DFT-PBEsol gives TaNb3C2N2 (P3m1) a ΔHf of -0.80 eV atom⁻¹.
r2SCAN+D3(BJ) predicts that Pd2GeS6 (C2/m) has a ΔHf of -0.36 eV atom⁻¹.